initially bare Al(100), then modified (added F: 9.4 per nm²), recoil ejection of AlF from the surface, kick along the outward normal to the group AlF as a whole, which has 4 Al-F bonds to the surface and whose Al lies 2.09 Å below the highest atom, 1.27 nm² cell at 0 K; r2SCAN molecular dynamics (remark: not checked against measurements; may be off, as the trajectory didn't conserve energy well); estimated residual outward kinetic energy of AlF2 after escape, for a recoil energy of 10.63 eV: 0.51 eV